{"formula": "Hf₀.₅₅Al₀.₂₅Si₀.₁₃Ti₀.₀₇O₁.₈₈ glass", "xc": "r²SCAN+rVV10", "remark": "a learned potential made the glass; this method failed its lab check; its conductivities tend to be low", "Allen–Feldman κ at 600 K [W m⁻¹ K⁻¹]": 0.982}
{"formula": "Zn₀.₃₆In₀.₂₄Sn₀.₂₂Mg₀.₁₈O₁.₃₄ glass", "xc": "r²SCAN+rVV10", "remark": "a learned potential made the glass; this method failed its lab check; its conductivities tend to be low", "Allen–Feldman κ at 100 K [W m⁻¹ K⁻¹]": 0.432, "Allen–Feldman κ at 150 K [W m⁻¹ K⁻¹]": 0.572, "Allen–Feldman κ at 200 K [W m⁻¹ K⁻¹]": 0.670, "Allen–Feldman κ at 250 K [W m⁻¹ K⁻¹]": 0.737, "Allen–Feldman κ at 400 K [W m⁻¹ K⁻¹]": 0.840, "Allen–Feldman κ at 500 K [W m⁻¹ K⁻¹]": 0.871}
{"formula": "amorphous In73Ga27 oxide", "xc": "r²SCAN+rVV10", "remark": "a learned potential made the glass; this method failed its lab check; its conductivities tend to be low", "Allen–Feldman κ at 600 K [W m⁻¹ K⁻¹]": 0.858}
{"formula": "Se₀.₅₄As₀.₂₅Te₀.₂₁ glass", "xc": "r²SCAN+rVV10", "remark": "a learned potential made the glass; this method failed its lab check; its conductivities tend to be low", "Allen–Feldman κ at 600 K [W m⁻¹ K⁻¹]": 0.147}
{"formula": "Zr₀.₅₈Ti₀.₃Si₀.₁₂O₂ glass", "xc": "r²SCAN+rVV10", "remark": "a learned potential made the glass; this method failed its lab check; its conductivities tend to be low", "Allen–Feldman κ at 600 K [W m⁻¹ K⁻¹]": 1.19}
{"formula": "Si-B glass (15 at.% B, balance Si, ρ = 2.456 g/cm³)", "xc": "r²SCAN+rVV10", "remark": "a learned potential made the glass; this method failed its lab check; its conductivities tend to be low", "Allen–Feldman κ at 100 K [W m⁻¹ K⁻¹]": 0.442, "Allen–Feldman κ at 150 K [W m⁻¹ K⁻¹]": 0.585, "Allen–Feldman κ at 200 K [W m⁻¹ K⁻¹]": 0.668, "Allen–Feldman κ at 250 K [W m⁻¹ K⁻¹]": 0.717, "Allen–Feldman κ at 400 K [W m⁻¹ K⁻¹]": 0.781, "Allen–Feldman κ at 500 K [W m⁻¹ K⁻¹]": 0.798}
{"formula": "amorphous As20Ga15Ge9Te56", "xc": "r²SCAN+rVV10", "remark": "a learned potential made the glass; this method failed its lab check; its conductivities tend to be low", "Allen–Feldman κ at 600 K [W m⁻¹ K⁻¹]": 0.133}
{"formula": "boron-carbon-hydrogen glass (25 at.% B, 48 at.% C and 27 at.% H, ρ = 2.007 g/cm³)", "xc": "r²SCAN+rVV10", "remark": "a learned potential made the glass; this method failed its lab check; its conductivities tend to be low", "Allen–Feldman κ at 600 K [W m⁻¹ K⁻¹]": 1.78}
{"formula": "Se₀.₆₇Ge₀.₂₁Sn₀.₁₂ glass", "xc": "r²SCAN+rVV10", "remark": "a learned potential made the glass; this method failed its lab check; its conductivities tend to be low", "Allen–Feldman κ at 100 K [W m⁻¹ K⁻¹]": 0.132, "Allen–Feldman κ at 150 K [W m⁻¹ K⁻¹]": 0.140, "Allen–Feldman κ at 200 K [W m⁻¹ K⁻¹]": 0.144, "Allen–Feldman κ at 250 K [W m⁻¹ K⁻¹]": 0.146, "Allen–Feldman κ at 400 K [W m⁻¹ K⁻¹]": 0.148, "Allen–Feldman κ at 500 K [W m⁻¹ K⁻¹]": 0.149}
{"formula": "amorphous Si90Y10 oxynitride with 63% N", "xc": "r²SCAN+rVV10", "remark": "a learned potential made the glass; this method failed its lab check; its conductivities tend to be low", "Allen–Feldman κ at 100 K [W m⁻¹ K⁻¹]": 0.410, "Allen–Feldman κ at 150 K [W m⁻¹ K⁻¹]": 0.638, "Allen–Feldman κ at 200 K [W m⁻¹ K⁻¹]": 0.811, "Allen–Feldman κ at 250 K [W m⁻¹ K⁻¹]": 0.942, "Allen–Feldman κ at 400 K [W m⁻¹ K⁻¹]": 1.18, "Allen–Feldman κ at 500 K [W m⁻¹ K⁻¹]": 1.26}
{"formula": "Se₀.₄₆Te₀.₂₆As₀.₂In₀.₀₈ glass", "xc": "r²SCAN+rVV10", "remark": "a learned potential made the glass; this method failed its lab check; its conductivities tend to be low", "Allen–Feldman κ at 600 K [W m⁻¹ K⁻¹]": 0.143}
{"formula": "Se₀.₄₉Ge₀.₂₃Sb₀.₂₂In₀.₀₆ glass", "xc": "r²SCAN+rVV10", "remark": "a learned potential made the glass; this method failed its lab check; its conductivities tend to be low", "Allen–Feldman κ at 100 K [W m⁻¹ K⁻¹]": 0.157, "Allen–Feldman κ at 150 K [W m⁻¹ K⁻¹]": 0.167, "Allen–Feldman κ at 200 K [W m⁻¹ K⁻¹]": 0.170, "Allen–Feldman κ at 250 K [W m⁻¹ K⁻¹]": 0.172, "Allen–Feldman κ at 400 K [W m⁻¹ K⁻¹]": 0.175, "Allen–Feldman κ at 500 K [W m⁻¹ K⁻¹]": 0.175}
{"formula": "Se₀.₆₂Si₀.₃₈ glass", "xc": "r²SCAN+rVV10", "remark": "a learned potential made the glass; this method failed its lab check; its conductivities tend to be low", "Allen–Feldman κ at 100 K [W m⁻¹ K⁻¹]": 0.136, "Allen–Feldman κ at 150 K [W m⁻¹ K⁻¹]": 0.153, "Allen–Feldman κ at 200 K [W m⁻¹ K⁻¹]": 0.163, "Allen–Feldman κ at 250 K [W m⁻¹ K⁻¹]": 0.170, "Allen–Feldman κ at 400 K [W m⁻¹ K⁻¹]": 0.179, "Allen–Feldman κ at 500 K [W m⁻¹ K⁻¹]": 0.182}
{"formula": "Si₀.₉Mg₀.₁O₁.₉ glass", "xc": "r²SCAN+rVV10", "remark": "a learned potential made the glass; this method failed its lab check; its conductivities tend to be low", "Allen–Feldman κ at 600 K [W m⁻¹ K⁻¹]": 1.19}
{"formula": "Zr₀.₆₃Si₀.₂₉Hf₀.₀₈O₂ glass", "xc": "r²SCAN+rVV10", "remark": "a learned potential made the glass; this method failed its lab check; its conductivities tend to be low", "Allen–Feldman κ at 100 K [W m⁻¹ K⁻¹]": 0.417, "Allen–Feldman κ at 150 K [W m⁻¹ K⁻¹]": 0.589, "Allen–Feldman κ at 200 K [W m⁻¹ K⁻¹]": 0.714, "Allen–Feldman κ at 250 K [W m⁻¹ K⁻¹]": 0.803, "Allen–Feldman κ at 400 K [W m⁻¹ K⁻¹]": 0.949, "Allen–Feldman κ at 500 K [W m⁻¹ K⁻¹]": 0.997}
{"formula": "Ta₀.₈₈Zr₀.₁₂O₂.₄₄ glass", "xc": "r²SCAN+rVV10", "remark": "a learned potential made the glass; this method failed its lab check; its conductivities tend to be low", "Allen–Feldman κ at 600 K [W m⁻¹ K⁻¹]": 0.824}
{"formula": "amorphous Al79Hf16Ta5 oxide", "xc": "r²SCAN+rVV10", "remark": "a learned potential made the glass; this method failed its lab check; its conductivities tend to be low", "Allen–Feldman κ at 100 K [W m⁻¹ K⁻¹]": 0.422, "Allen–Feldman κ at 150 K [W m⁻¹ K⁻¹]": 0.675, "Allen–Feldman κ at 200 K [W m⁻¹ K⁻¹]": 0.879, "Allen–Feldman κ at 250 K [W m⁻¹ K⁻¹]": 1.03, "Allen–Feldman κ at 400 K [W m⁻¹ K⁻¹]": 1.30, "Allen–Feldman κ at 500 K [W m⁻¹ K⁻¹]": 1.38}
{"formula": "Zr₀.₅₈La₀.₂₅Hf₀.₁₇O₁.₈₈ glass", "xc": "r²SCAN+rVV10", "remark": "a learned potential made the glass; this method failed its lab check; its conductivities tend to be low", "Allen–Feldman κ at 100 K [W m⁻¹ K⁻¹]": 0.439, "Allen–Feldman κ at 150 K [W m⁻¹ K⁻¹]": 0.605, "Allen–Feldman κ at 200 K [W m⁻¹ K⁻¹]": 0.722, "Allen–Feldman κ at 250 K [W m⁻¹ K⁻¹]": 0.803, "Allen–Feldman κ at 400 K [W m⁻¹ K⁻¹]": 0.927, "Allen–Feldman κ at 500 K [W m⁻¹ K⁻¹]": 0.963}
{"formula": "amorphous Zr79La21 oxynitride with 11% N", "xc": "r²SCAN+rVV10", "remark": "a learned potential made the glass; this method failed its lab check; its conductivities tend to be low", "Allen–Feldman κ at 600 K [W m⁻¹ K⁻¹]": 1.04}
{"formula": "silicon aluminum oxynitride glass (Al/(Si+Al) = 0.11, N/(N+O) = 0.35)", "xc": "r²SCAN+rVV10", "remark": "a learned potential made the glass; this method failed its lab check; its conductivities tend to be low", "Allen–Feldman κ at 600 K [W m⁻¹ K⁻¹]": 1.32}
{"formula": "Al₀.₇₅Hf₀.₁Zr₀.₁La₀.₀₅O₁.₆ glass", "xc": "r²SCAN+rVV10", "remark": "a learned potential made the glass; this method failed its lab check; its conductivities tend to be low", "Allen–Feldman κ at 600 K [W m⁻¹ K⁻¹]": 1.35}
{"formula": "Te₀.₆₄Se₀.₂Sb₀.₁₆ glass", "xc": "r²SCAN+rVV10", "remark": "a learned potential made the glass; this method failed its lab check; its conductivities tend to be low", "Allen–Feldman κ at 100 K [W m⁻¹ K⁻¹]": 0.142, "Allen–Feldman κ at 150 K [W m⁻¹ K⁻¹]": 0.148, "Allen–Feldman κ at 200 K [W m⁻¹ K⁻¹]": 0.150, "Allen–Feldman κ at 250 K [W m⁻¹ K⁻¹]": 0.151, "Allen–Feldman κ at 400 K [W m⁻¹ K⁻¹]": 0.152, "Allen–Feldman κ at 500 K [W m⁻¹ K⁻¹]": 0.152}
{"formula": "La₀.₆₉Hf₀.₂₆Zr₀.₀₅O₁.₆₆ glass", "xc": "r²SCAN+rVV10", "remark": "a learned potential made the glass; this method failed its lab check; its conductivities tend to be low", "Allen–Feldman κ at 100 K [W m⁻¹ K⁻¹]": 0.415, "Allen–Feldman κ at 150 K [W m⁻¹ K⁻¹]": 0.548, "Allen–Feldman κ at 200 K [W m⁻¹ K⁻¹]": 0.638, "Allen–Feldman κ at 250 K [W m⁻¹ K⁻¹]": 0.697, "Allen–Feldman κ at 400 K [W m⁻¹ K⁻¹]": 0.784, "Allen–Feldman κ at 500 K [W m⁻¹ K⁻¹]": 0.808}
{"formula": "O-Sn glass (33.3 at.% Sn, balance O)", "xc": "r²SCAN+rVV10", "remark": "a learned potential made the glass; this method failed its lab check; its conductivities tend to be low", "Allen–Feldman κ at 600 K [W m⁻¹ K⁻¹]": 0.895}
{"formula": "Se₀.₅₁Ge₀.₂₈As₀.₂₁ glass", "xc": "r²SCAN+rVV10", "remark": "a learned potential made the glass; this method failed its lab check; its conductivities tend to be low", "Allen–Feldman κ at 600 K [W m⁻¹ K⁻¹]": 0.168}
{"formula": "amorphous C79H21 at 2.713 g/cm³", "xc": "r²SCAN+rVV10", "remark": "a learned potential made the glass; the glass is under strong stress; this method failed its lab check; its conductivities tend to be low", "Allen–Feldman κ at 600 K [W m⁻¹ K⁻¹]": 2.89}
{"formula": "Se₀.₄₃Ge₀.₂₈Te₀.₂₄Sb₀.₀₅ glass", "xc": "r²SCAN+rVV10", "remark": "a learned potential made the glass; this method failed its lab check; its conductivities tend to be low", "Allen–Feldman κ at 100 K [W m⁻¹ K⁻¹]": 0.127, "Allen–Feldman κ at 150 K [W m⁻¹ K⁻¹]": 0.133, "Allen–Feldman κ at 200 K [W m⁻¹ K⁻¹]": 0.136, "Allen–Feldman κ at 250 K [W m⁻¹ K⁻¹]": 0.137, "Allen–Feldman κ at 400 K [W m⁻¹ K⁻¹]": 0.139, "Allen–Feldman κ at 500 K [W m⁻¹ K⁻¹]": 0.139}
{"formula": "Te₀.₆₃Ge₀.₂₈Sb₀.₀₉ glass", "xc": "r²SCAN+rVV10", "remark": "a learned potential made the glass; this method failed its lab check; its conductivities tend to be low", "Allen–Feldman κ at 100 K [W m⁻¹ K⁻¹]": 0.135, "Allen–Feldman κ at 150 K [W m⁻¹ K⁻¹]": 0.140, "Allen–Feldman κ at 200 K [W m⁻¹ K⁻¹]": 0.142, "Allen–Feldman κ at 250 K [W m⁻¹ K⁻¹]": 0.143, "Allen–Feldman κ at 400 K [W m⁻¹ K⁻¹]": 0.144, "Allen–Feldman κ at 500 K [W m⁻¹ K⁻¹]": 0.144}
{"formula": "amorphous P5Te52Se43", "xc": "r²SCAN+rVV10", "remark": "a learned potential made the glass; this method failed its lab check; its conductivities tend to be low", "Allen–Feldman κ at 600 K [W m⁻¹ K⁻¹]": 0.138}
{"formula": "amorphous Al56Si26Hf18 oxynitride with 50% N", "xc": "r²SCAN+rVV10", "remark": "a learned potential made the glass; this method failed its lab check; its conductivities tend to be low", "Allen–Feldman κ at 600 K [W m⁻¹ K⁻¹]": 1.24}
{"formula": "amorphous 47.7In2O3·32.8SiO2·8.6Ga2O3·10.9WO3", "xc": "r²SCAN+rVV10", "remark": "a learned potential made the glass; this method failed its lab check; its conductivities tend to be low", "Allen–Feldman κ at 100 K [W m⁻¹ K⁻¹]": 0.393, "Allen–Feldman κ at 150 K [W m⁻¹ K⁻¹]": 0.509, "Allen–Feldman κ at 200 K [W m⁻¹ K⁻¹]": 0.586, "Allen–Feldman κ at 250 K [W m⁻¹ K⁻¹]": 0.640, "Allen–Feldman κ at 400 K [W m⁻¹ K⁻¹]": 0.725, "Allen–Feldman κ at 500 K [W m⁻¹ K⁻¹]": 0.752}
{"formula": "Si₀.₅Li₀.₂₅Sr₀.₂₅O₁.₃₈ glass", "xc": "r²SCAN+rVV10", "remark": "a learned potential made the glass; this method failed its lab check; its conductivities tend to be low", "Allen–Feldman κ at 600 K [W m⁻¹ K⁻¹]": 0.822}